Simulation summary

Ba3Ta2CrO9 (space group #164)
functional: HSE06
theoretical band-gap energy: 0.00 eV